First-principles data

When Pd2InGa (P63/mmc, No. 194) is calculated with r²SCAN, the net magnetic moment is 0.00 μB/atom.
We ran r²SCAN on SrAl(BO3)F2 (P-62c, No. 190) and found that its net magnetic moment is 0.00 μB/atom.
When BaNb2O3(PO4)2 (R-3c, No. 167) is calculated with HSE, the net magnetic moment is 0.00 μB/atom.
When Pt2Cu (P-3m1, No. 164) is calculated with r²SCAN, the net magnetic moment is 0.00 μB/atom.